Simulation summary

Q: What does HSE06 on r2SCAN geometries give for an O atom (bonded to 3 In and 1 Ga at 2.11 to 2.19 Å) in a-InGaZnO4 (defect-free, quenched sample 6) (remark: such values missed their lab check; a learned potential made the glass)?
A: The electric quadrupole coupling constant C_Q of the O-17 nucleus is 1.58 MHz.